DFT results

When hydrogen adatom on carbon-precovered molybdenum (110) (11.6 × 10¹⁴ C atoms/cm²) (surface cell area 1.12 nm²) is calculated with rev-vdW-DF2 (remark: the surface itself rearranges; the layer has a lower arrangement that the search missed; the search may have missed a lower arrangement of the layer; may include a further rebuilding of the surface), the net Bader charge of the adsorbate is -0.41 e, the change in surface work function after adsorption is 0.03 eV and the highest unscaled harmonic adsorbate frequency ω_max is 1318 cm-1.
We ran r2SCAN+rVV10 on BuSH adsorbed on 4H-SiC(0001), with one OH on each top Si atom (molecular adsorbate, areal density 1.02 nm⁻²) (remark: an idealized termination) and found that its net Bader charge of the adsorbate is 0.02 e and its VL shift upon adsorption is 0.11 eV.
We ran r2SCAN+rVV10 on pyridine adsorbed on amorphous SiO2 with 2.1 OSiMe3 and 2.1 OH per nm² (molecular adsorbate, areal density 0.69 nm⁻²) (remark: distant slab atoms move, so it may depend on the cell's size; one small patch, and a learned potential made the glass; the surface is metastable, as it has a lower form) and found that its net Bader charge of the adsorbate is 0.07 e and its VL shift upon adsorption is -0.43 eV.
We ran r2SCAN+rVV10 on GaCl3/Si(100)-(2×1) with OH and H on opposite ends of each dimer and every OH on the same side of the row (molecular adsorbate, areal density 0.85 nm⁻²) (remark: some Bader basins are ill defined) and found that its net Bader charge of the adsorbate is -0.09 e.
We ran r2SCAN+rVV10 on atomic H on free-standing single-layer WS2 (at an adsorbate coverage of 0.72 per square nanometre) and found that its net Bader charge of the adsorbate is 0.02 e, its VL shift upon adsorption is -0.13 eV and its magnitude of the net Hirshfeld spin moment on the adsorbate is 0.12 μ_B.
When cyclo[CH(SiH2)CHCHCHCH] bound to the Si termination of MnP-type RhSi(011) (indexed with b < a < c) is calculated with rev-vdW-DF2, the net Bader charge of the adsorbate is -0.89 e, the work function shift on adsorption at 1 adsorbate per 1.58 nm² is -0.38 eV and the highest unscaled harmonic adsorbate frequency ω_max is 3104 cm-1.
When MeSH adsorbed on Co(0001), with a full layer of H in fcc hollows (molecular adsorbate, areal density 1.19 nm⁻²) is calculated with r2SCAN+rVV10, the net Bader charge of the adsorbate is 0.04 e, the Φ(with adsorbate) − Φ(without adsorbate) is -0.31 eV and the magnitude of the net Hirshfeld spin moment on the adsorbate is 0.02 μ_B.
When SiMe2(NMe2)2 adsorbed on TiN(111), with a full layer of O in the places of the next N (molecular adsorbate, areal density 1.08 nm⁻²) is calculated with r2SCAN+rVV10 (remark: an idealized termination; a bond of the surface opens), the net Bader charge of the adsorbate is 0.22 e and the Φ(with adsorbate) − Φ(without adsorbate) is -3.27 eV.
We ran rev-vdW-DF2 on CH3CCHC on Co/Si-terminated CoSi2(110) and found that its net Bader charge of the adsorbate is -2.03 e, its work function shift on adsorption at 1 adsorbate per 1.21 nm² is -0.24 eV and its highest unscaled harmonic adsorbate frequency ω_max is 2992 cm-1.
We ran r2SCAN+rVV10 on trifluoroacetylacetone (enol) adsorbed on hydroxylated monoclinic HfO2(-111), with 2.3 terminal OH and 2.3 bridging OH per nm² (molecular adsorbate, areal density 0.76 nm⁻²) (remark: at best metastable, as a reacted form is lower in r2SCAN+rVV10) and found that its net Bader charge of the adsorbate is -0.22 e and its VL shift upon adsorption is -0.32 eV.
When Se(SiMe3)2 adsorbed on bare Cu(111) (molecular adsorbate, areal density 0.67 nm⁻²) is calculated with r2SCAN+rVV10 (remark: at best metastable, as a reacted form is lower in r2SCAN+rVV10), the net Bader charge of the adsorbate is 0.09 e and the Φ(with adsorbate) − Φ(without adsorbate) is -1.22 eV.
We ran r2SCAN+rVV10 on adsorbed W(CO)6 on β-Si3N4(0001) terminated with 6.0 F plus 6.0 NH per nm² (molecular adsorbate, areal density 0.67 nm⁻²) and found that its net Bader charge of the adsorbate is 0.01 e and its VL shift upon adsorption is -0.10 eV.
We ran rev-vdW-DF2 on Cu(hfac)2 adsorbed on Al-terminated θ-CuAl2(001) precovered with 2.7 CH3 per nm² (1.83 nm² cell, hfac: hexafluoroacetylacetonate) (remark: the surface itself rearranges; it may split as it lands) and found that its net Bader charge of the adsorbate is -4.87 e, its change in surface work function after adsorption is 0.56 eV and its highest unscaled harmonic adsorbate frequency ω_max is 3109 cm-1.
When InCl3 on the bare (10-10) surface of wurtzite ZnO (molecular adsorbate, areal density 0.75 nm⁻²) is calculated with r2SCAN+rVV10, the net Bader charge of the adsorbate is 0.00 e and the VL shift upon adsorption is 0.18 eV.
When Sc(CH3C(O)CHC(CH2)O)(acac)2 adsorbed on Sc/Si-terminated ScSi(010) (axes c < a < b) (acac: acetylacetonate) is calculated with rev-vdW-DF2 (remark: the program warned about an electronic state), the net Bader charge of the adsorbate is -2.32 e, the work function shift on adsorption at 1 adsorbate per 1.6 nm² is 0.17 eV and the highest unscaled harmonic adsorbate frequency ω_max is 3094 cm-1.
We ran r2SCAN+rVV10 on PO(OMe)3 adsorbed on hydroxylated α-Al2O3(0001), with 15.3 bridging OH per nm² (molecular adsorbate, areal density 0.73 nm⁻²) and found that its net Bader charge of the adsorbate is 0.01 e and its VL shift upon adsorption is -0.57 eV.
When H2 on the (0001) surface of ruthenium precovered with 9.8 CO species per nm² (surface cell area 1.02 nm²) is calculated with rev-vdW-DF2, the net Bader charge of the adsorbate is 0.04 e, the change in surface work function after adsorption is -0.07 eV and the highest unscaled harmonic adsorbate frequency ω_max is 3208 cm-1.
When CF4 adsorbed on bare rutile SnO2(110) (coverage 0.78 per nm², intact) is calculated with r2SCAN+rVV10, the net Bader charge of the adsorbate is -0.01 e and the VL shift upon adsorption is -0.34 eV.
When RuO(OH)* on mixed Ru/Si-terminated RuSi(110) (CsCl structure) is calculated with rev-vdW-DF2, the net Bader charge of the adsorbate is -1.05 e, the work function shift on adsorption at 1 adsorbate per 0.97 nm² is -0.08 eV and the highest unscaled harmonic adsorbate frequency ω_max is 3611 cm-1.
We ran rev-vdW-DF2 on PF adsorbed on Al/Ir-terminated IrAl(110) (remark: an adsorbate has partly split) and found that its net Bader charge of the adsorbate is -0.57 e, its work function shift on adsorption at 1 adsorbate per 1.02 nm² is 0.17 eV and its highest unscaled harmonic adsorbate frequency ω_max is 445 cm-1.
When SiCH3 adsorbed on the Ni (111) facet is calculated with rev-vdW-DF2, the net Bader charge of the adsorbate is 0.67 e, the work function shift on adsorption at 1 adsorbate per 0.85 nm² is -0.75 eV and the highest unscaled harmonic adsorbate frequency ω_max is 3030 cm-1.
We ran rev-vdW-DF2 on SiN(C(CH3)(NCH(CH3)2))(CH(CH3)2) adsorbed on the (100) surface of CoSi terminated by both Co and Si and found that its net Bader charge of the adsorbate is 0.02 e, its work function shift on adsorption at 1 adsorbate per 1.56 nm² is -1.14 eV and its highest unscaled harmonic adsorbate frequency ω_max is 3155 cm-1.
We ran r2SCAN+rVV10 on atomic O adsorbed on fluorinated monoclinic ZrO2(-111), with 18.0 F per nm² (at an adsorbate coverage of 0.75 per square nanometre) (remark: the surface is metastable, as it has a lower form; a bond of the surface opens) and found that its net Bader charge of the adsorbate is -0.66 e, its VL shift upon adsorption is -0.19 eV and its magnitude of the net Hirshfeld spin moment on the adsorbate is 0.00 μ_B.
We ran rev-vdW-DF2 on SiBr3 adsorbed on Si-terminated ZrSi2(021) (axes c < a < b) and found that its net Bader charge of the adsorbate is -0.46 e, its work function shift on adsorption at 1 adsorbate per 0.92 nm² is -0.09 eV and its highest unscaled harmonic adsorbate frequency ω_max is 419 cm-1.